Computed values

DFT (LDA) gives a (10$\bar{1}$0)-oriented Pt$_5$W surface (space group R32) (6.9 Å thick film) (remark: doubtful: it includes the strain energy of another functional's geometry) a surface energy of 2.94 J/m².
DFT (r2SCAN) gives PtSn$_2$ZrSe$_8$ (space group C2) a hole mass (harmonic mean over directions) of 0.449 m_e.
PET-OMat-S (machine-learned potential) gives Mo$_2$ZrHf$_3$Ge$_4$ (space group Amm2) a shear modulus (Hill average) of 94.08 GPa, a Young's modulus (Hill average) of 234.4 GPa, a highest zone-centre vibration of the computed cell of 281.4 cm⁻¹, an energy of mixing from Hf2MoGe2 and Zr2MoGe2 in the P4/mbm structure of 1.097 meV/atom, a Poisson's ratio (Hill average) of 0.246 and a longitudinal speed of sound in a polycrystal of 5.176 km/s.
DFT (r2SCAN) gives Ru$_\text{Ti}$ in L12 titanium trialuminide (Ru doping level: 11.1%) a density of states within about 0.4 eV of the Fermi level of 0.502 states/eV per atom.
hybrid DFT (HSE06) predicts that a (1 0 0)-oriented cadmium diarsenide surface (space group Pna2$_1$) (10.3 Å thick film) has an ionization potential of 4.91 eV.
DFT (r2SCAN) gives Sb$_\text{Pb}$ in lead diselenide (space group I4/mcm) (sublattice concentration 1/8) a lattice constant a of 6.502 Å, a lattice constant c of 7.669 Å, a mean distance from the doped site to its 8 nearest neighbours of 3.098 Å and a change in volume per atom of -0.979 %.
TASK gives a (11$\bar{2}$0)-oriented ScRbS$_2$ surface (space group R$\bar{3}$m) (5.7 Å thick film) an ionization potential of 4.13 eV.
DFT (r2SCAN) gives Fe$_\text{Mn}$ in quadruple perovskite Mn$_4$Cu$_3$CaO$_{12}$ (Fe doping level: 25%) a lattice constant a of 7.250 Å, a mean distance from the doped site to its 6 nearest neighbours of 1.974 Å and a change in volume per atom of 1.456 %.
DFT (r2SCAN) gives a neutral Al-on-Pt antisite (site 2 of 3) in Y2Pt4Al3Ge (space group P-4m2) (30-atom cell) a density of states within about 0.4 eV of the Fermi level of 0.407 states/eV per atom.
DFT (LDA) predicts that a neutral As-on-Ge antisite in Y6Ge2As3Se (space group P-1) (36-atom cell, from the pure elements) (remark: doubtful: it includes the strain energy of another functional's geometry) has a defect formation energy of -1.78 eV.
optB88-vdW gives a (1 0 1)-oriented GaCuHf$_4$ surface (space group P4/mcc) (4.0 Å thick film) a work function of 3.92 eV.
TM predicts that Va$_\text{Ta}$ (q = 0) in NbTa$_2$N$_3$ (space group P6$_3$/mmc) (48-atom cell, μ$_i$ = μ$_i$(pure element)) (remark: doubtful: it includes the strain energy of another functional's geometry) has a defect formation energy of 2.99 eV.
BEEF-vdW gives a slab cut parallel to the (0001) plane of Co$_2$Ir$_2$Ru (~10 Å thick, indexed on the ordered crystal's axes, outermost Ir replaced by Cu) a work function of 4.71 eV.
HSE12s predicts that a (1 0 0)-oriented Cu$_4$Ag surface (space group P4/nmm) (10.8 Å thick film) has a density of states within about 0.2 eV of the Fermi level of 0.234 states/eV per atom.
PET-OMat-S (machine-learned potential) predicts that the (11-20) surface of ZrTiAs2 (space group R3m) (5.5 Å film) has a surface energy of 1.26 J/m².
DFT (r2SCAN) predicts that Ga substituting for Au (5-fold site) in Sr2Au3Zn4Al (space group C222) (1 in 9) (remark: doubtful: the cells may differ in a second way, such as a distortion that only some of them made, so their differences needn't come from the stated change) has a density of states within about 0.4 eV of the Fermi level of 0.417 states/eV per atom.
HSE03 predicts that Fe$_2$NbZrP$_2$ (space group Pmn2$_1$) has a density of states within about 0.4 eV of the Fermi level of 0.453 states/eV per atom.
DFT (r2SCAN) predicts that Au$_\text{Cd}$ (q = 0) in CdAuCs$_2$O (space group P$\bar{1}$) (30 atoms/cell) has a density of states within about 0.4 eV of the Fermi level of 0.137 states/eV per atom.
DFT (LDA) predicts that a neutral V vacancy (9-fold site) in V3Te2 (space group I4/mmm) (25-atom cell) has a density of states within about 0.4 eV of the Fermi level of 0.812 states/eV per atom.
rev-vdW-DF2 gives BiSeBr (space group P63mc) a volume of 31.7 Å³ per atom.
r2SCAN+D3(BJ) predicts that NbZrSe$_2$Te$_2$ (space group P2/m) has a lattice constant a of 6.449 Å, a lattice constant b of 3.695 Å and a lattice constant c of 6.604 Å.
HSE06+D3 predicts that a nanosheet of GaInSeTe (space group P3m1) (layer number N = 1) (remark: doubtful) has an ionization potential of 5.78 eV.
DFT (PBEsol) predicts that a slab cut parallel to the (010) plane of Y$_2$GeAs (~11 Å thick, indexed on the ordered crystal's axes, outermost Y replaced by Sc) has a mean distance to the nearest neighbour of 2.787 Å, a height between the outermost atoms of 8.398 Å and a distance from a replaced site to the nearest atom of the rest of the film of 2.884 Å.
DFT (PBEsol) gives PdRh3Ni4As2P2 (space group I4mm) an energy of formation of -0.55 eV per atom.
DFT (r2SCAN) gives Gd$_\text{Al}$ (q = 0) in gadolinium aluminate (space group R$\bar{3}$c) (40-atom cell, μ$_i$ = μ$_i$(pure element)) a defect formation energy of 3.40 eV.
vdW-DF-C09 gives CaRhO3 (space group Cmcm) (remark: doubtful: it includes the strain energy of another functional's geometry) an energy of formation of -2.11 eV per atom.
r2SCAN+D3(BJ) gives a (1 0 0)-oriented Cd$_5$S$_2$Se$_3$ surface (space group I$\bar{4}$m2) (6.3 Å thick film) an electron affinity of 3.97 eV.
OFR2 predicts that Pt2Au3Ag2 (space group C2/m) (remark: doubtful: it includes the strain energy of another functional's geometry) has an energy of formation of -0.04 eV per atom.
DFT (r2SCAN) gives the (010) surface of GaAlAsSb (space group Cm) (10.6 Å film) a surface energy of 0.37 J/m².
HSEsol gives a (1 1 0)-oriented B2 AlDy surface (5.0 Å thick film) (remark: doubtful: the cells may be in different spin or electronic states, so their differences needn't come from the stated change) a density of states within about 0.2 eV of the Fermi level of 0.406 states/eV per atom, a spin polarisation near the Fermi level of 10.70 % and a largest spin moment on one atom of 5.108 μB.
PET-OMat-S (machine-learned potential) gives La5YC3Se3 (space group Cm) a highest zone-centre vibration of the computed cell of 390.8 cm⁻¹.
DFT (PBEsol) gives a (0 1 0)-oriented Zn$_2$Hg$_2$CdTe$_5$ surface (space group R3m) (6.7 Å thick film) an electron affinity of 3.89 eV.